First-principles data

Calculations on n-type conduction in Bi2P4O13 (space group C2/c, No. 15) with HSE06 + SOC yield a Seebeck coefficient at 600 K (doping 1e+18 per cm³) of -716 μV/K, a Seebeck coefficient at 600 K (doping 1e+19 per cm³) of -518 μV/K, a Seebeck coefficient at 600 K (doping 1e+20 per cm³) of -319 μV/K and a Seebeck coefficient at 600 K (doping 1e+21 per cm³) of -121 μV/K. Calculations on n-type conduction in RbAuF4 (rubidium tetrafluoroaurate(III)) (space group I4/mcm, No. 140) with HSE06 + SOC yield a Seebeck coefficient at 300 K (doping 1e+18 per cm³) of -717 μV/K, a Seebeck coefficient at 300 K (doping 1e+19 per cm³) of -519 μV/K, a Seebeck coefficient at 300 K (doping 1e+20 per cm³) of -322 μV/K and a Seebeck coefficient at 300 K (doping 1e+21 per cm³) of -134 μV/K. With HSE06 + SOC, we obtain for n-type conduction in glaserite-type K3ScV2O8 a Seebeck coefficient at 600 K (doping 1e+18 per cm³) of -703 μV/K, a Seebeck coefficient at 600 K (doping 1e+19 per cm³) of -505 μV/K, a Seebeck coefficient at 600 K (doping 1e+20 per cm³) of -309 μV/K and a Seebeck coefficient at 600 K (doping 1e+21 per cm³) of -132 μV/K. With r2SCAN + SOC, we obtain for n-type conduction in BaSr4S5 (space group Immm, No. 71) a Seebeck coefficient at 900 K (doping 1e+18 per cm³) of -640 μV/K, a Seebeck coefficient at 900 K (doping 1e+19 per cm³) of -443 μV/K, a Seebeck coefficient at 900 K (doping 1e+20 per cm³) of -250 μV/K and a Seebeck coefficient at 900 K (doping 1e+21 per cm³) of -91 μV/K. Calculations on Ba3(AsO4)2 (tribarium diarsenate) (space group R-3m, No. 166) (at 300 K) with r²SCAN yield a lattice thermal conductivity (a) of 1.3 W/(m K), a lattice thermal conductivity (b) of 1.3 W/(m K) and a lattice thermal conductivity (c) of 1.6 W/(m K). With r²SCAN, we obtain for SrHfN2 (space group P4/nmm, No. 129) a strongest infrared line of 447 cm-1, a strongest infrared line's intensity of 3160 km/mol, a total infrared intensity of 5448 km/mol and a highest polar longitudinal frequency of 775 cm-1. With r²SCAN, we obtain for BaAu2GeS4 (space group C2221) (at 300 K) a median speed (heat carriers along the worst direction) of 0.82 km/s and a median lifetime (heat carriers along the worst direction) of 12 ps. Calculations on MgMoO4 (magnesium molybdate) (space group Cmcm, No. 63) (at 600 K) with r²SCAN yield a median free path (heat carriers) of 8.8 nm, a median speed (heat carriers) of 2.9 km/s and a median lifetime (heat carriers) of 3.1 ps. With r2SCAN+U and HSE06, we obtain for NiS3O9 (space group Cc, No. 9) a static dielectric constant of 5. Calculations on Zr3O (space group P6322, No. 182) with r²SCAN yield a mean phonon frequency (Zr) of 165 cm-1 and a mean phonon frequency (O) of 403 cm-1. Calculations on Mg2Si (space group Fm-3m) (at 300 K) with r²SCAN yield a lattice thermal conductivity of 12 W/(m K), an isotopically pure lattice thermal conductivity of 14 W/(m K), a lattice thermal conductivity in 100 nm grains of 8.5 W/(m K), a lattice thermal diffusivity of 7.1 mm²/s, an isochoric heat capacity of 1.75 MJ/(m³ K) and a heat capacity weighted anharmonic linewidth percent of frequency of 1.4. Experimentally, it has a thermal conductivity of 7.78 W/(m K) (300 K). Calculations on PTeSe3 (space group P21/c, No. 14) with r2SCAN+rVV10 yield a vibrational free energy (50 K) of 29 meV/atom, a vibrational free energy (100 K) of 21 meV/atom, a vibrational free energy (200 K) of -6 meV/atom, a vibrational free energy (298 K) of -43 meV/atom, a vibrational free energy (600 K) of -201 meV/atom and a vibrational free energy (1000 K) of -469 meV/atom. With HSE06, we obtain for MnTi(SO4)3 (space group R3c) an electronic permittivity of 2.94, a refractive index of 1.71, a birefringence of 0.032, a reflectance below the gap of 0.069 and an electronic polarisability of 22.1 Å³ per formula unit. Calculations on Ti2Bi (space group I4/mmm, No. 139) with r²SCAN yield a states at Fermi level with spin-orbit coupling of 0.46 per eV per atom. Calculations on hole carriers in CuBO2 (space group I-42d, No. 122) with r2SCAN + SOC (remark: The undoped crystal's own electrons and holes change the coefficient by 10 μV/K or more up to 10¹⁹ per cm³ at 900 K, and the second set's often at heavier doping and lower temperature too. Those values, of which some even have their sign reversed, hang on the gap, and on giving electrons and holes the same relaxation time. r2SCAN usually makes a gap too narrow. HSE06 gives these bands a gap of 2.85 eV; The holes are so heavy that they may hop rather than move in bands, which the calculation assumes) yield a Seebeck coefficient at 900 K (doping 1e+18 per cm³) of -517 μV/K, a Seebeck coefficient at 900 K (doping 1e+19 per cm³) of 496 μV/K, a Seebeck coefficient at 900 K (doping 1e+20 per cm³) of 528 μV/K and a Seebeck coefficient at 900 K (doping 1e+21 per cm³) of 332 μV/K. Calculations on n-type conduction in Sr2SnSe3 (space group Immm, No. 71) with HSE06 + SOC yield a Seebeck coefficient at 900 K (doping 1e+18 per cm³) of -638 μV/K, a Seebeck coefficient at 900 K (doping 1e+19 per cm³) of -440 μV/K, a Seebeck coefficient at 900 K (doping 1e+20 per cm³) of -247 μV/K and a Seebeck coefficient at 900 K (doping 1e+21 per cm³) of -76 μV/K. Calculations on Li2MgSiO4 (space group P21/c) with r²SCAN yield a rms displacement along one axis at 298 K (Li) of 0.105 Å, a rms displacement along one axis at 298 K (Mg) of 0.080 Å, a rms displacement along one axis at 298 K (Si) of 0.066 Å and a rms displacement along one axis at 298 K (O) of 0.083 Å. With r²SCAN, we obtain for PdCrSnO6 (space group P42nm, No. 102) (at 600 K) a lattice thermal conductivity within one 100 nm grain (a) of 6.0 W/(m K), a lattice thermal conductivity within one 100 nm grain (b) of 6.0 W/(m K) and a lattice thermal conductivity within one 100 nm grain (c) of 5.5 W/(m K). Calculations on In4Se3S (space group P63mc, No. 186) (at 600 K) with r2SCAN+rVV10 yield a median speed (heat carriers along the best direction) of 1.4 km/s and a median lifetime (heat carriers along the best direction) of 17 ps. With r²SCAN, we obtain for BaPtGeO6 (space group P312, No. 149) a mean phonon frequency of 352 cm-1, a Debye temperature of the mean phonon frequency of 676 K, a widest phonon gap of 83 cm-1, a zero point energy of 65.5 meV/atom and an isochoric specific heat at 298 K of 0.342 J/(g K). With HSE06 + SOC, we obtain for holes in SbSBr (space group Pnma) a Seebeck coefficient at 300 K (doping 1e+18 per cm³) of 541 μV/K, a Seebeck coefficient at 300 K (doping 1e+19 per cm³) of 346 μV/K, a Seebeck coefficient at 300 K (doping 1e+20 per cm³) of 172 μV/K and a Seebeck coefficient at 300 K (doping 1e+21 per cm³) of 84 μV/K. With r²SCAN, we obtain for Sr2CaBN3 (space group P4/mmm, No. 123) an electronic permittivity of 5.04, a refractive index of 2.25, a birefringence of 0.450, a reflectance below the gap of 0.147, an electronic polarisability of 15.9 Å³ per formula unit and a highest polar longitudinal frequency of 1753 cm-1. With r²SCAN, we obtain for Zn3Al2S6 (space group R3) a largest shear thickness coupling k2 of 0.8 %, a largest clamped film e31f of 0.19 C/m² and a largest harvesting figure of 0.52 GPa. Calculations on n-type conduction in InGa7As8 (space group F-43m, No. 216) with r2SCAN + SOC (remark: The undoped crystal's own electrons and holes change the coefficient by 10 μV/K or more up to 10¹⁸ per cm³ at 900 K, and the second set's often at heavier doping and lower temperature too. Those values hang on the gap, and on giving electrons and holes the same relaxation time. r2SCAN usually makes a gap too narrow. HSE06 gives these bands a gap of 1.00 eV) yield a highest power factor over relaxation time (300 K) of 0.79 ×10¹⁰ W/(m K² s), a highest power factor over relaxation time (600 K) of 6.3 ×10¹⁰ W/(m K² s) and a highest power factor over relaxation time (900 K) of 21 ×10¹⁰ W/(m K² s). Calculations on MgCdTe2 (space group P3m1) with r2SCAN+rVV10 yield a vibrational free energy (50 K) of 22 meV/atom, a vibrational free energy (100 K) of 15 meV/atom, a vibrational free energy (200 K) of -13 meV/atom, a vibrational free energy (298 K) of -53 meV/atom, a vibrational free energy (600 K) of -217 meV/atom and a vibrational free energy (1000 K) of -495 meV/atom. With r2SCAN + SOC, we obtain for hole carriers in Al17O21N3 (space group P1, No. 1) (remark: The holes are so heavy that they may hop rather than move in bands, which the calculation assumes) a Seebeck coefficient at 300 K (doping 1e+18 per cm³) of 738 μV/K, a Seebeck coefficient at 300 K (doping 1e+19 per cm³) of 539 μV/K, a Seebeck coefficient at 300 K (doping 1e+20 per cm³) of 341 μV/K and a Seebeck coefficient at 300 K (doping 1e+21 per cm³) of 137 μV/K. Calculations on the As 3d5/2 core level of CuAu-ordered Ga2SbAs (space group P-4m2) with HSE06 yield a binding energy from the valence band top of 40.38 eV. Calculations on hole carriers in AgSnAsTe3 (space group P21/m, No. 11) with r2SCAN + SOC (remark: The undoped crystal's own electrons and holes change the coefficient by 10 μV/K or more up to 10¹⁹ per cm³ at 600 K and up to 10²⁰ at 900 K, and the second set's often at heavier doping and lower temperature too. Those values, of which some even have their sign reversed, hang on the gap, and on giving electrons and holes the same relaxation time. r2SCAN usually makes a gap too narrow. HSE06 gives these bands a gap of 0.54 eV) yield a Seebeck coefficient at 300 K (doping 1e+18 per cm³) of 538 μV/K, a Seebeck coefficient at 300 K (doping 1e+19 per cm³) of 345 μV/K, a Seebeck coefficient at 300 K (doping 1e+20 per cm³) of 170 μV/K and a Seebeck coefficient at 300 K (doping 1e+21 per cm³) of 25 μV/K. Calculations on Ca2B2O5 (space group P212121) with r²SCAN yield a strongest infrared line of 1360 cm-1, a strongest infrared line's intensity of 1579 km/mol, a total infrared intensity of 6871 km/mol and a highest polar longitudinal frequency of 1481 cm-1. With r²SCAN, we obtain for RbSeF5 (space group Pnma, No. 62) a vibrational free energy (50 K) of 45 meV/atom, a vibrational free energy (100 K) of 41 meV/atom, a vibrational free energy (200 K) of 22 meV/atom, a vibrational free energy (298 K) of -6 meV/atom, a vibrational free energy (600 K) of -130 meV/atom and a vibrational free energy (1000 K) of -353 meV/atom. With HSE06 + SOC, we obtain for hole carriers in YScIn2O6 (space group R3, No. 146) a highest power factor over relaxation time (300 K) of 35 ×10¹⁰ W/(m K² s), a highest power factor over relaxation time (600 K) of 39 ×10¹⁰ W/(m K² s) and a highest power factor over relaxation time (900 K) of 39 ×10¹⁰ W/(m K² s). Calculations on Cs2TlFeF6 (space group Fm-3m) with r2SCAN+U yield a highest phonon frequency of 512 cm-1, a mean phonon frequency of 177 cm-1, a Debye temperature of the mean phonon frequency of 340 K, a widest phonon gap of 77 cm-1, a zero point energy of 32.9 meV/atom and an isochoric specific heat at 298 K of 0.356 J/(g K).